{"compound": "SnGe4", "space_group": "I41/a", "method": "HSE06", "theoretical band gap [eV]": 0.44}